We ran GGA-PBEsol on Zr substituting for Sc in BaSc2Pt2 [I4/mmm] (1 in 10) (remark: doubtful: the average over energy may be far from the value at the Fermi level itself, and can even change the other way) and found that its electronic DOS in a window of about ±0.4 eV centered on the Fermi energy is 0.821 states/eV per atom.

When the Se_N defect (next to 4 Nb and 2 Zr) in ZrNbCN [Pmm2] (1 in 8) is calculated with vdW-DF-cx, the electronic DOS in a window of about ±0.4 eV centered on the Fermi energy is 0.286 states/eV per atom.

We ran OFR2 on the neutral Au_Ga defect (site 1 of 2) in Sc4AuGa3 [P4/mmm] (32-atom cell) and found that its electronic DOS in a window of about ±0.4 eV centered on the Fermi energy is 0.650 states/eV per atom.

We ran AM05 on the Ni_Ir defect (site 4 of 5) in MoFe3Ir12 [P4/mmm] (8.33% Ni) (remark: not the ground state) and found that its electronic DOS in a window of about ±0.4 eV centered on the Fermi energy is 1.124 states/eV per atom, its DOS spin polarization near EF is 8.67 %, its total spin moment per cell is 9.452 Bohr magnetons and its largest atomic spin magnetic moment is 2.702 Bohr magnetons.

When the P_S defect in WC-type HfS [P-6m2] (1 in 18) is calculated with r2SCAN meta-GGA, the electronic DOS in a window of about ±0.4 eV centered on the Fermi energy is 0.177 states/eV per atom.

We ran GGA-PBEsol on SrRuGe3 [P63/mmc] (remark: doubtful: the average over energy may be far from the value at the Fermi level itself, and can even change the other way) and found that its electronic DOS in a window of about ±0.4 eV centered on the Fermi energy is 0.388 states/eV per atom.

We ran AM05 on the Au_Pt defect in MoPtNi2 [Pnma] (1 in 8) and found that its electronic DOS in a window of about ±0.4 eV centered on the Fermi energy is 0.800 states/eV per atom.

When Mg2Rh2Si [P4/mbm] is calculated with MS2, the electronic DOS in a window of about ±0.4 eV centered on the Fermi energy is 0.386 states/eV per atom.